Crystal & Symmetry & Case & Method & Remark & Result \\
\hline
non-crystalline In–Ga–Zn oxide with [In]:[Ga]:[Zn] = 5:1:6 & - & Zn atom (bonded to 4 O; 3.17 Å from the defect) at an O vacancy (charge +2; the missing O was bonded to 2 In and 1 Ga; nearest metals In at 2.2 Å, Ga at 2.5 Å, Zn at 3.2 Å, Zn at 3.3 Å and In at 3.3 Å) & DFT-r2SCAN & not checked against measurements; a learned potential made the glass; includes a lasting rearrangement of the glass; without the cell's charged background, about 0.2 eV higher per unit of positive charge; with the core hole its sign may differ & Zn 1s binding energy shift in the initial-state approximation, relative to the Zn mean in the pristine film -0.06 eV; initial-state chemical shift of the Zn 1s XPS binding energy from the same atom's defect-free value -0.28 eV \\
an O vacancy near the interface of amorphous HfO2 on amorphous Al2O3 & - & 0.5 Å into the amorphous HfO2 from interface 2, at a site bonded to 1 Al + 3 Hf & DFT-HSE06 & one site in one model & net magnetic moment (spin only) in charge state +1 1 μ_B; shortest Al-Hf distance across the vacancy in charge state +1 3.06 Å; largest Hirshfeld-projected spin on any one atom, an Hf atom, charge state +1 0.31 μ_B \\
low-density a-InGaZnO$_4$ (ρ = 5.24 g/cm³) & - & O atom (bonded to 1 In and 2 Ga; 3.51 Å from the defect) at interstitial H (charge -1; as a hydroxyl; nearest metals Ga at 2.4 Å, Zn at 2.5 Å, Ga at 3.1 Å, Ga at 3.6 Å and Zn at 3.6 Å) & DFT-r2SCAN & not checked against measurements; a learned potential made the glass; it may ionize in a larger cell; metals trap two of the electrons, and in HSE06 such forms are almost never as stable as charge +1; includes a lasting rearrangement of the glass; without the cell's charged background, about 0.2 eV higher per unit of positive charge; with the core hole its sign may differ & O 1s binding energy shift in the initial-state approximation, relative to the O mean in the pristine film -0.42 eV; initial-state chemical shift of the O 1s XPS binding energy from the same atom's defect-free value -0.03 eV \\
dissociative attachment process e + LaI$_3$ → I⁻ + LaI$_2$ in the gas phase & - & - & B2GP-PLYP-D3(BJ)//ωB97X-D3(BJ) & not checked against measurements & thermodynamic threshold energy at 0 K 0.94 eV \\
4H-SiC & - & Fe interstitial, ground-state configuration in each charge state & DFT-HSE06 & not checked against measurements & defect level E(+2/+1) − E$_v$, hydrostatic strain with ΔV/V₀ = -1.5% 1.025 eV; defect level E(+2/+1) − E$_v$, hydrostatic strain with ΔV/V₀ = +1.5% 0.839 eV; ε(+2/+1) − E$_{VBM}$ at -2% biaxial (001) strain 1.046 eV; ε(+2/+1) − E$_{VBM}$ at +2% biaxial (001) strain 0.646 eV; Fermi level above E$_V$ at which the stable charge state changes between +2 and +1, at -1% strain under uniaxial stress along [100] 0.900 eV; Fermi level above E$_V$ at which the stable charge state changes between +2 and +1, at +1% strain under uniaxial stress along [100] 0.855 eV \\
F-43m 3C-SiC with Sb impurities filling 3.12% of the C sites (N_Sb = 1.5×10²¹ cm⁻³) & - & non-SOC calculation, ordered array of neutral impurities, host at its undoped r2SCAN lattice constants & DFT-r2SCAN & not checked against measurements & computed host E$_g$ without dopants 1.720 eV \\
F-covered monoclinic ZrO$_2$(-111), 18.0 F atoms/nm² & - & reaction Zr* + 4 F* + 4 HNMe2(g) → Zr vacancy + Zr(NMe2)4(g) + 4 HF(g) at a top Zr atom (originally bonded to already come out onto the surface, 6.4 Å from its site, and has 6 F), on a reconstructed surface, cell area 1.33 nm² & HSE06-D3(BJ)//r²SCAN+rVV10 & r2SCAN+rVV10 missed its lab check on which materials etch; the surface has many rebuilt forms, and lower ones may exist; the surface is metastable, as it has a lower form & overall reaction energy per removed atom 7.09 eV \\
bare GaN(10-10) & - & ordered monolayer of the thiol C12H26S (R-SH → RS* + H*, R = dodecyl, H* on a surface anion), 2.43 molecules per nm², 2 per cell & optB88-vdW on rev-vdW-DF2 geometries & this kind of calculation missed its lab check; such changes were mostly too negative & vacuum level shift ΔE$_{vac}$ on coating, excluding band bending -0.36 eV \\
the gas-phase ligand exchange MoOCl4 + Al(CH3)3 → MoO(CH3)Cl3 + Al(CH3)2Cl & - & - & ωB97X-D3(BJ) & - & entropy of the singlet transition state for step 2 of 2 relative to the separated reactants at 298 K and 1 bar -189.6 J/(mol K); zero-point vibrational energy (ZPVE) of the transition state relative to the separated reactants for singlet step 2 of 2 8.2 kJ/mol \\
an isolated pair of neutral O and Ge atoms & - & lowest electronic state found, spin-unrestricted & scalar-relativistic r²SCAN & - & ⟨S²⟩ value at R = 1 Å 0.00; ⟨S²⟩ value at R = 1.1 Å 0.00; ⟨S²⟩ value at R = 1.2 Å 0.00; ⟨S²⟩ value at R = 1.3 Å 0.00; ⟨S²⟩ value at R = 1.4 Å 0.00 \\
ferroelectric LiTaO3 & R3c & interstitial F & DFT-HSE06 & - & shortest F–Li separation, defect charge -1 1.79 Å \\
clean TiN (100) facet & - & methanethiol adsorbed, A = 1.16 nm² per cell & rev-vdW-DF2//r²SCAN+rVV10 & not checked against measurements & energy change on adsorption of the intact molecule (negative if bound) -0.72 eV \\
polar o-HfO$_2$ with 12.5% of the cations replaced by Al and 3.12% of the O sites left vacant as compensation & - & σ = 0, single SQS configuration, Hf$_{28}$Al$_4$O$_{62}$ & r²SCAN+rVV10 & a more distorted form of the stress-free polar phase is lower & mass density ρ 9.647 g/cm3; effective polar phonon wavenumber 284 1/cm \\
Cu & Fm-3m & W_Cu-C_i pair, 108-site cell, d$_{pair}$ = 1.90 Å, 4 host neighbors in common, CN(C–Cu) = 5 & PBEsol on rescaled r²SCAN geometries & not checked against measurements & E$_{bind}$ (> 0 attractive, < 0 repulsive) 1.163 eV \\
amorphous Al2O3 with 7.2 OH per nm² & - & MoF6 adsorbed on a full inhibitor layer of ethanol (bound by EtOH + OH* → C2H5O* + H2O; 5.4 per nm²), 1.11 nm² cell, gas at 10 Pa & transition-state theory on HSE06-D3(BJ)//r²SCAN+rVV10 & not checked against measurements; one patch of a glass that a learned potential made; the adsorbed precursor has a lower state, perhaps behind a barrier; the slab has a lower form; with estimated vibrations & log10 of the equilibrium site occupancy (fraction of sites) by the intact molecule at 400 °C, neglecting reactions -11.5 \\
gas-phase dissociative ionization e⁻ + AlMe2(OEt) → AlMe2⁺ + OEt + 2 e⁻ & - & - & B2GP-PLYP-D3(BJ)//ωB97X-D3(BJ) & not checked against measurements; a structure keeps a stray imaginary mode & thermodynamic threshold energy at 0 K 11.10 eV \\
Ag & Fm-3m & Pt_Ag at the (111) intrinsic stacking fault & RPBE on rescaled r²SCAN geometries (VASP) & not checked against measurements & segregation energy at the site closest to the fault plane (negative = bound) 0.019 eV; segregation energy at the lowest-energy site near the fault (negative = bound) -0.001 eV \\
amorphous In-Ga-Zn oxide (In:Ga:Zn = 4:1:1) & - & O atom (bonded to 2 In and 1 Ga; 3.99 Å from the defect) at an O vacancy holding one H (charge -1; as H on metal; the missing O was bonded to 2 In and 1 Ga; nearest metals In at 1.7 Å, In at 1.8 Å, In at 2.1 Å, In at 3.0 Å and In at 3.6 Å) & LAK on r²SCAN geometries & such values missed their lab check; a learned potential made the glass; it may ionize in a larger cell; metals trap two of the electrons, and in HSE06 such forms are almost never as stable as charge +1 & ¹⁷O QCC (C_Q) 4.27 MHz \\
amorphous SiO2 with 4.1 OH per nm² & - & reaction O-H* + HfCl4 → O-HfCl3* + HCl at a full inhibitor layer of trimethoxy(propyl)silane (bound by Si(nPr)(OMe)3 + H* → SiC5H13O2* + CH4O; 2.8 per nm²), 1.45 nm² cell & rev-vdW-DF2//r²SCAN+rVV10 & not checked against measurements; one patch of a glass that a learned potential made; the slab has a lower form & ΔE$_r$ for forming the adsorbed products from the non-interacting reactants 0.22 eV \\
W(110) with 3.5×10¹⁴ cm⁻² Cl adsorbed on the terrace & - & etch step *WCl + *Cl → WCl2(g) (the W is an adatom, and takes Cl from the terrace), surface area of 1.13 nm² per cell & transition-state theory on RPBE//r²SCAN+rVV10 & not checked against measurements; the products lie above the transition state & log10 of the rate constant for crossing the barrier (in s⁻¹) at 25 °C -1.9; log10 of the rate constant for crossing the barrier (in s⁻¹) at 250 °C 4.4; log10 of the rate constant for crossing the barrier (in s⁻¹) at 600 °C 7.7 \\
the reaction N(CH3)2* → CH3NCH2* + H* on Si-terminated C54-TiSi2(111) & - & - & RPBE//rev-vdW-DF2 & - & forward activation barrier from the adsorbed reactant 1.38 eV \\
Mg-Si co-doped wurtzite AlN with 12.5% Mg and 12.5% Si on the cation sites & - & σ = 0, Al$_{36}$Mg$_6$Si$_6$N$_{48}$ SQS (one configuration), homogeneous P reversal, wurtzite → h-BN-like → inverted wurtzite & r²SCAN+rVV10 & - & average volume per cation in the transition-state structure 19.70 Å³; c/a ratio at the transition state 1.292; computed bandgap (at the transition state) 3.5 eV \\
amorphous In-Ga-Zn oxide (In:Ga:Zn = 2:1:1) & - & O atom (bonded to 1 In and 2 Ga at 1.81 to 2.12 Å), defect-free, quenched sample 1 & HSE06 on r²SCAN geometries & such values missed their lab check; a learned potential made the glass & ¹⁷O QCC (C_Q) 5.46 MHz \\
fluorite-type AuAl$_2$ & - & r2SCAN-optimized geometry & LAK & - & mean Fermi velocity v$_F$ 12.5 ×10⁵ m/s \\
gas-phase dissociative electron attachment e⁻ + GaMe3(OMe2) → GaMe3⁻ + Me2O & - & - & ωB97M-V//ωB97X-D3(BJ) & not checked against measurements & thermodynamic threshold energy at 0 K 0.73 eV \\
gaseous MnI(CO)3 & - & name: tricarbonyliodomanganese & B2GP-PLYP-D3(BJ)//ωB97X-D3(BJ) & not checked against measurements; spin-contaminated; probably a little low, as the bonds to iodine come out too short & VDE (anion) 1.82 eV \\
uncovered (0001) face of cobalt & - & O atom (in ClMoO2; bonded to Mo, and to 3 Co of the surface) of reacted MoO2Cl2 (split into ClMoO2 (on Co) and Cl (on Co)), θ = 1.19 nm⁻² & r²SCAN on r²SCAN+rVV10 geometries & other products may be lower & ground-state QTAIM charge of O -1.06 e; q$_{Bader}$(O) with the core hole (hole charge included) -0.74 e; screening electrons gained by the adsorbate with the core hole (Bader count, which overstates charge transfer) 0.82 \\
amorphous gallium-zinc oxide (5:1 Ga:Zn) & - & Ga atom (bonded to 5 O; 3.35 Å from the defect) at an O vacancy (charge 0; the missing O was bonded to 3 Ga; nearest metals Ga at 1.4 Å, Ga at 1.5 Å, Ga at 2.1 Å, Ga at 3.2 Å and Ga at 3.3 Å) & LAK on r²SCAN geometries & such values missed their lab check; a learned potential made the glass & ⁷¹Ga quadrupole coupling constant (C_Q) 16.8 MHz \\
short-circuited RuAl/BaTiO$_3$/RuAl (001) heterostructure with Ru-terminated RuAl and with BaTiO$_3$ in the tetragonal P4mm phase & - & 17-cation-layer film, TiO$_2$ termination, CsCl-structured RuAl strained to the film lattice, abrupt monodomain model, polarization pointing from the first layer to the last & r²SCAN+rVV10 & not checked against measurements; the electrode is strained by up to 5.9% & mean net Bader charge on the cations of cation layer 7 2.30 e; mean net Bader charge on the cations of cation layer 8 1.56 e; mean net Bader charge on the cations of cation layer 9 2.30 e; mean net Bader charge on the cations of cation layer 10 1.56 e; mean net Bader charge on the cations of cation layer 11 2.30 e; mean net Bader charge on the cations of cation layer 12 1.56 e \\
reaction Mo(OH)* + H* → Mo* + H2O* on Si-terminated hexagonal MoSi2(10-11) & - & - & harmonic transition-state theory on rev-vdW-DF2 & this method missed its lab check on barriers; the saddle is only one stage's, and another may be higher; DFT didn't follow the whole path & log10 of the forward rate constant in site⁻¹ s⁻¹ at 200 °C and unit coverages -7.2; log10 of the forward rate constant in site⁻¹ s⁻¹ at 300 °C and unit coverages -3.8; log10 of the forward rate constant in site⁻¹ s⁻¹ at 400 °C and unit coverages -1.4; log10 of the reverse rate coefficient in s⁻¹ per surface site at 300 °C, for unit coverages of the reacting species 10.5 \\
gas-phase reaction WH6 + H2O → WH5(OH) + H2 & - & - & ωB97M-V//PBE0-D3(BJ) & not checked against measurements; the reactants first form a complex; the barrier from the reactants' complex may be much higher & one-step enthalpic barrier at 298 K, measured from the isolated reactants -23.7 kJ/mol; ΔG‡ (298 K, 1 bar), one step, relative to separated reactants 16 kJ/mol; ΔG‡ (500 K, 1 bar), one step, relative to separated reactants 44 kJ/mol; ΔG‡ (700 K, 1 bar), one step, relative to separated reactants 70 kJ/mol \\
cubic Y$_2$O$_3$ & - & Sr-on-Y substitution, Wyckoff site 8a, coordination number 6 with O ligands, mean distance 2.28 Å, optimal growth conditions for this dopant, elemental-referenced chemical potentials -4.89 eV (Sr) and -8.04 eV (Y) & r²SCAN with HSE06 band edges & not checked against measurements & charge-state +1 formation energy (E$_F$ at the VB maximum) 2.13 eV; charge-state -1 formation energy (E$_F$ at the VB maximum) 2.74 eV; formation energy with the Fermi level at midgap -0.08 eV \\